1. a-InGaO (In:Ga = 1:5), O atom (of those within 4 Å) whose 1s level changes most at an O vacancy (charge 0): r²SCAN with a full core hole (remark: such values missed their lab check; a learned potential made the glass; some sites include a lasting rearrangement of the glass) mean O K-edge onset energy of the 11 sites coordinated by 1 In and 2 Ga (at a cross section of 0.25 Mb, 1 eV broadening, aligned to the experimental ZnO peak) 532.06 eV, O K-edge XAS centroid (528–548 eV, 1 eV broadening, calibrated to the measured ZnO peak, averaged over 32 sites) 538.76 eV, O K-edge XANES centroid energy (min. of 32 sites, range 528–548 eV, broadening 1 eV, calibrated to the expt. ZnO peak) 538.15 eV, O K-edge XANES centroid energy (max. of 32 sites, range 528–548 eV, broadening 1 eV, calibrated to the expt. ZnO peak) 539.25 eV, 1-sigma spread of the intensity-weighted mean energy of the O K-edge absorption over 32 sites 0.25 eV, O K-edge XAS centroid (528–548 eV, 1 eV broadening, calibrated to the measured ZnO peak, averaged over the 4 O sites bonded to 2 Ga) 538.74 eV
2. amorphous In-Ga-Zn oxide (In:Ga:Zn = 1:4:1), O atom (neighbours Ga at 1.83 Å (which has 4 O), Ga at 1.97 Å (5 O), In at 2.16 Å (5 O); 3.82 Å from the defect) at an O vacancy (charge 0; the missing O was bonded to 1 Ga and 2 Zn; nearest metals Zn at 1.5 Å, Ga at 1.7 Å, Zn at 1.9 Å, Ga at 3.2 Å and In at 3.6 Å), 1 eV broadening, energy scale calibrated to ZnO's measured peak: r²SCAN with a full core hole (remark: such values missed their lab check; a learned potential made the glass; includes a lasting rearrangement of the glass) rising-edge energy at 0.25 Mb in the O K-edge absorption spectrum 532.17 eV, normalized first moment of the O K-edge XAS spectrum over 528–548 eV 538.55 eV, E_peak (O K-edge XAS, peak 1 of 3) 534.7 eV, position of the 2nd of 3 oxygen K-edge absorption peaks 536.0 eV, O K-edge XANES peak position (peak 3 of 3) 539.0 eV
3. amorphous InGaZnO4 (cooled at 270 K/ps), mean spectrum of 8 random O atoms, defect-free, quenched sample 7, 1 eV broadening, energy scale calibrated to ZnO's measured peak: r²SCAN with a full core hole (remark: such values missed their lab check; a learned potential made the glass) rising-edge energy at 0.25 Mb in the O K-edge absorption spectrum 532.06 eV, normalized first moment of the O K-edge XAS spectrum over 528–548 eV 538.65 eV, energy position E_max of the only O K-edge XAS maximum 534.8 eV
4. a-InGaZnO (In:Ga:Zn = 1:1:2), O atom (neighbours Ga at 1.83 Å (which has 4 O), Zn at 1.89 Å (3 O), In at 2.11 Å (5 O); 3.67 Å from the defect) at an O vacancy (charge +2; the missing O was bonded to 1 In and 2 Zn; nearest metals Zn at 2.0 Å, Zn at 2.4 Å, In at 2.7 Å, Ga at 3.1 Å and Ga at 3.5 Å), 1 eV broadening, energies calibrated against the measured ZnO peak: r²SCAN with a full core hole (remark: such values missed their lab check; a learned potential made the glass) rising-edge energy at 0.25 Mb in the O K-edge absorption spectrum 531.94 eV, normalized first moment of the O K-edge XAS spectrum over 528–548 eV 538.80 eV, E_peak (O K-edge XAS, peak 1 of 5) 533.0 eV, position of the 2nd of 5 oxygen K-edge absorption peaks 534.7 eV, O K-edge XANES peak position (peak 3 of 5) 537.3 eV, photon energy of the 4th of 5 absorption maxima at the oxygen K edge 539.9 eV
5. a-GaZnO (Ga:Zn = 1:5), O atom (neighbours Ga at 2.03 Å (which has 5 O), Zn at 2.03 Å (4 O), Zn at 2.07 Å (4 O), Zn at 2.12 Å (4 O)), pristine, quenched model 6, 1 eV broadening, energies calibrated against the measured ZnO peak: r²SCAN with half a core hole (remark: such values missed their lab check; a learned potential made the glass) rising-edge energy at 0.25 Mb in the O K-edge absorption spectrum 531.90 eV, normalized first moment of the O K-edge XAS spectrum over 528–548 eV 538.44 eV, E_peak (O K-edge XAS, peak 1 of 2) 534.9 eV, position of the 2nd of 2 oxygen K-edge absorption peaks 540.3 eV
6. a-InGaO (In:Ga = 2:1), O atom (neighbours Ga at 1.84 Å (which has 5 O), In at 2.06 Å (7 O), In at 2.13 Å (6 O)), pristine, quenched model 2, 1 eV broadening, energies calibrated against the measured ZnO peak: r²SCAN with a full core hole (remark: such values missed their lab check; a learned potential made the glass) rising-edge energy at 0.25 Mb in the O K-edge absorption spectrum 531.87 eV, normalized first moment of the O K-edge XAS spectrum over 528–548 eV 538.88 eV, E_peak (O K-edge XAS, peak 1 of 4) 533.3 eV, position of the 2nd of 4 oxygen K-edge absorption peaks 535.2 eV, O K-edge XANES peak position (peak 3 of 4) 540.7 eV, photon energy of the 4th of 4 absorption maxima at the oxygen K edge 543.7 eV
7. amorphous In-Zn oxide (In:Zn = 5:1), O atom (neighbours In at 2.12 Å (which has 5 O), In at 2.12 Å (6 O), In at 2.18 Å (6 O), Zn at 2.32 Å (5 O)), defect-free, quenched sample 7, 1 eV broadening, energy scale calibrated to ZnO's measured peak: r²SCAN with a full core hole (remark: such values missed their lab check; a learned potential made the glass) rising-edge energy at 0.25 Mb in the O K-edge absorption spectrum 531.52 eV, normalized first moment of the O K-edge XAS spectrum over 528–548 eV 538.27 eV, E_peak (O K-edge XAS, peak 1 of 3) 533.6 eV, position of the 2nd of 3 oxygen K-edge absorption peaks 538.7 eV, O K-edge XANES peak position (peak 3 of 3) 545.6 eV
8. a-GaZnO (Ga:Zn = 5:1), O atom (neighbours Ga at 1.82 Å (which has 4 O), Ga at 1.84 Å (4 O), Zn at 2.00 Å (4 O)), pristine, quenched model 7, 1 eV broadening, energies calibrated against the measured ZnO peak: r²SCAN with a full core hole (remark: such values missed their lab check; a learned potential made the glass) rising-edge energy at 0.25 Mb in the O K-edge absorption spectrum 532.86 eV, normalized first moment of the O K-edge XAS spectrum over 528–548 eV 538.63 eV, E_peak (O K-edge XAS, peak 1 of 2) 535.2 eV, position of the 2nd of 2 oxygen K-edge absorption peaks 539.2 eV
9. a-InGaO (In:Ga = 1:2), O atom (neighbours Ga at 1.79 Å (which has 4 O), Ga at 1.89 Å (5 O), Ga at 2.00 Å (6 O)), pristine, quenched model 2, 1 eV broadening, energies calibrated against the measured ZnO peak: LAK with a full core hole on r²SCAN geometries (remark: such values missed their lab check; a learned potential made the glass) rising-edge energy at 0.25 Mb in the O K-edge absorption spectrum 532.63 eV, normalized first moment of the O K-edge XAS spectrum over 528–548 eV 538.79 eV, E_peak (O K-edge XAS, peak 1 of 3) 534.8 eV, position of the 2nd of 3 oxygen K-edge absorption peaks 538.2 eV, O K-edge XANES peak position (peak 3 of 3) 541.1 eV
10. amorphous In-Ga-Zn oxide (In:Ga:Zn = 3:1:1), O atom (neighbours Ga at 2.09 Å (which has 5 O), In at 2.18 Å (5 O), In at 2.18 Å (6 O), Zn at 2.29 Å (4 O), In at 2.29 Å (6 O)), defect-free, quenched sample 7, 1 eV broadening, energy scale calibrated to ZnO's measured peak: LAK with a full core hole on r²SCAN geometries (remark: such values missed their lab check; a learned potential made the glass) rising-edge energy at 0.25 Mb in the O K-edge absorption spectrum 532.09 eV, normalized first moment of the O K-edge XAS spectrum over 528–548 eV 538.55 eV, E_peak (O K-edge XAS, peak 1 of 4) 534.5 eV, position of the 2nd of 4 oxygen K-edge absorption peaks 537.8 eV, O K-edge XANES peak position (peak 3 of 4) 540.2 eV, photon energy of the 4th of 4 absorption maxima at the oxygen K edge 544.2 eV
11. amorphous In-Ga-Zn oxide (In:Ga:Zn = 1:2:1), O atom (neighbours Ga at 1.86 Å (which has 4 O), Ga at 1.88 Å (4 O), Zn at 1.90 Å (3 O); 2.85 Å from the defect) at an O vacancy (charge +2; the missing O was bonded to 1 In, 1 Ga and 2 Zn; nearest metals Ga at 2.5 Å, In at 2.6 Å, Zn at 2.6 Å, Zn at 3.4 Å and Ga at 3.5 Å), 1 eV broadening, energy scale calibrated to ZnO's measured peak: r²SCAN with a full core hole (remark: such values missed their lab check; a learned potential made the glass) rising-edge energy at 0.25 Mb in the O K-edge absorption spectrum 532.55 eV, normalized first moment of the O K-edge XAS spectrum over 528–548 eV 538.76 eV, E_peak (O K-edge XAS, peak 1 of 2) 534.3 eV, position of the 2nd of 2 oxygen K-edge absorption peaks 537.5 eV
12. a-InZnO (In:Zn = 1:3), O atom (neighbours Zn at 1.90 Å (which has 4 O), Zn at 1.94 Å (4 O), In at 2.11 Å (5 O), Zn at 2.44 Å (5 O)), pristine, quenched model 7, 1 eV broadening, energies calibrated against the measured ZnO peak: r²SCAN with half a core hole (remark: such values missed their lab check; a learned potential made the glass) rising-edge energy at 0.25 Mb in the O K-edge absorption spectrum 531.63 eV, normalized first moment of the O K-edge XAS spectrum over 528–548 eV 538.51 eV, E_peak (O K-edge XAS, peak 1 of 4) 533.1 eV, position of the 2nd of 4 oxygen K-edge absorption peaks 536.2 eV, O K-edge XANES peak position (peak 3 of 4) 537.6 eV, photon energy of the 4th of 4 absorption maxima at the oxygen K edge 542.1 eV
13. amorphous Ga-Zn oxide (Ga:Zn = 1:2), O atom (neighbours Ga at 1.79 Å (which has 4 O), Zn at 1.93 Å (4 O), Zn at 1.97 Å (4 O)), defect-free, quenched sample 3, 1 eV broadening, energy scale calibrated to ZnO's measured peak: LAK with a full core hole on r²SCAN geometries (remark: such values missed their lab check; a learned potential made the glass) rising-edge energy at 0.25 Mb in the O K-edge absorption spectrum 532.03 eV, normalized first moment of the O K-edge XAS spectrum over 528–548 eV 538.35 eV, energy position E_max of the only O K-edge XAS maximum 536.7 eV
14. amorphous In-Ga-Zn oxide (In:Ga:Zn = 2:1:1), O atom (neighbours Ga at 1.82 Å (which has 4 O), In at 2.13 Å (6 O), In at 2.31 Å (5 O); 2.36 Å from the defect) at an O vacancy (charge 0; the missing O was bonded to 2 Ga and 1 Zn; nearest metals Ga at 1.4 Å, Ga at 1.5 Å, Zn at 2.1 Å, Ga at 2.8 Å and Ga at 3.7 Å), 1 eV broadening, energy scale calibrated to ZnO's measured peak: r²SCAN with half a core hole (remark: such values missed their lab check; a learned potential made the glass) rising-edge energy at 0.25 Mb in the O K-edge absorption spectrum 531.96 eV, normalized first moment of the O K-edge XAS spectrum over 528–548 eV 538.56 eV, energy position E_max of the only O K-edge XAS maximum 534.4 eV
15. a-InGaZnO (In:Ga:Zn = 3:2:1), O atom (neighbours Ga at 1.91 Å (which has 5 O), In at 2.08 Å (5 O), In at 2.12 Å (6 O)), pristine, quenched model 3, 1 eV broadening, energies calibrated against the measured ZnO peak: LAK with a full core hole on r²SCAN geometries (remark: such values missed their lab check; a learned potential made the glass) rising-edge energy at 0.25 Mb in the O K-edge absorption spectrum 531.62 eV, normalized first moment of the O K-edge XAS spectrum over 528–548 eV 538.70 eV, E_peak (O K-edge XAS, peak 1 of 3) 533.6 eV, position of the 2nd of 3 oxygen K-edge absorption peaks 539.6 eV, O K-edge XANES peak position (peak 3 of 3) 546.5 eV
16. a-InGaZnO (In:Ga:Zn = 1:1:4), O atom (neighbours Ga at 1.82 Å (which has 5 O), Zn at 1.91 Å (4 O), In at 2.10 Å (6 O)), pristine, quenched model 6, 1 eV broadening, energies calibrated against the measured ZnO peak: LAK with a full core hole on r²SCAN geometries (remark: such values missed their lab check; a learned potential made the glass) rising-edge energy at 0.25 Mb in the O K-edge absorption spectrum 532.08 eV, normalized first moment of the O K-edge XAS spectrum over 528–548 eV 538.69 eV, E_peak (O K-edge XAS, peak 1 of 3) 533.9 eV, position of the 2nd of 3 oxygen K-edge absorption peaks 537.6 eV, O K-edge XANES peak position (peak 3 of 3) 545.1 eV
17. a-InZnO (In:Zn = 2:1), O atom (neighbours In at 2.09 Å (which has 5 O), In at 2.12 Å (5 O), In at 2.13 Å (6 O)), pristine, quenched model 1, 1 eV broadening, energies calibrated against the measured ZnO peak: r²SCAN with half a core hole (remark: such values missed their lab check; a learned potential made the glass) rising-edge energy at 0.25 Mb in the O K-edge absorption spectrum 530.89 eV, normalized first moment of the O K-edge XAS spectrum over 528–548 eV 538.25 eV, E_peak (O K-edge XAS, peak 1 of 2) 532.9 eV, position of the 2nd of 2 oxygen K-edge absorption peaks 538.4 eV
18. a-InGaZnO (In:Ga:Zn = 2:3:1), O atom (neighbours Ga at 1.92 Å (which has 5 O), In at 2.13 Å (6 O), In at 2.19 Å (6 O), Zn at 2.36 Å (5 O)), lower-energy rearrangement of defect-free quenched sample 5, with a broadening of 1 eV, photon energies calibrated to the peak measured for ZnO: r²SCAN with a full core hole (remark: such values missed their lab check; a learned potential made the glass) rising-edge energy at 0.25 Mb in the O K-edge absorption spectrum 531.61 eV, normalized first moment of the O K-edge XAS spectrum over 528–548 eV 538.44 eV, E_peak (O K-edge XAS, peak 1 of 4) 533.5 eV, position of the 2nd of 4 oxygen K-edge absorption peaks 538.4 eV, O K-edge XANES peak position (peak 3 of 4) 540.6 eV, photon energy of the 4th of 4 absorption maxima at the oxygen K edge 545.8 eV
19. a-InGaZnO (In:Ga:Zn = 1:3:6), hydroxyl's O at interstitial H (charge +1): r²SCAN with half a core hole (remark: such values missed their lab check; a learned potential made the glass; some sites aren't minima in HSE06; some sites include a lasting rearrangement of the glass) site-averaged O K-edge XANES onset energy (31 sites, 0.25 Mb cross-section criterion, 1 eV broadening, energy scale aligned with the measured ZnO peak) 533.79 eV, O K-edge onset (σ = 0.25 Mb, 1 eV broadening, calibrated to expt. ZnO peak, min. of 31 sites) 532.60 eV, O K-edge onset (σ = 0.25 Mb, 1 eV broadening, calibrated to expt. ZnO peak, max. of 31 sites) 534.62 eV, 1σ spread in the O K-edge onset energy across 31 sites 0.48 eV, mean O K-edge onset energy of the 7 sites coordinated by 1 Ga and 1 Zn (at a cross section of 0.25 Mb, 1 eV broadening, aligned to the experimental ZnO peak) 533.91 eV, mean O K-edge onset energy of the 3 sites coordinated by 1 Ga and 2 Zn (at a cross section of 0.25 Mb, 1 eV broadening, aligned to the experimental ZnO peak) 534.34 eV
20. amorphous In-Zn oxide (In:Zn = 1:5), O atom (neighbours Zn at 1.96 Å (which has 4 O), Zn at 2.01 Å (4 O), Zn at 2.04 Å (4 O), In at 2.17 Å (3 O); 2.91 Å from the defect) at an O vacancy (charge 0; the missing O was bonded to 2 In and 2 Zn; nearest metals In at 1.7 Å, Zn at 1.9 Å, Zn at 2.1 Å, In at 2.9 Å and Zn at 3.2 Å), 1 eV broadening, energy scale calibrated to ZnO's measured peak: r²SCAN with a full core hole (remark: such values missed their lab check; a learned potential made the glass; it may ionize in a larger cell) rising-edge energy at 0.25 Mb in the O K-edge absorption spectrum 531.53 eV, normalized first moment of the O K-edge XAS spectrum over 528–548 eV 538.52 eV, E_peak (O K-edge XAS, peak 1 of 3) 534.7 eV, position of the 2nd of 3 oxygen K-edge absorption peaks 537.1 eV, O K-edge XANES peak position (peak 3 of 3) 546.7 eV
21. amorphous form of Ga2O3, O atom (neighbours Ga at 1.81 Å (which has 4 O), Ga at 1.82 Å (4 O), Ga at 1.92 Å (3 O); 3.01 Å from the defect) at an O vacancy (charge 0; the missing O was bonded to 3 Ga; nearest metals Ga at 1.6 Å, Ga at 1.6 Å, Ga at 2.7 Å, Ga at 3.1 Å and Ga at 3.6 Å), 1 eV broadening, energies calibrated against the measured ZnO peak: r²SCAN with half a core hole (remark: such values missed their lab check; a learned potential made the glass) rising-edge energy at 0.25 Mb in the O K-edge absorption spectrum 533.69 eV, normalized first moment of the O K-edge XAS spectrum over 528–548 eV 539.59 eV, E_peak (O K-edge XAS, peak 1 of 2) 536.7 eV, position of the 2nd of 2 oxygen K-edge absorption peaks 546.2 eV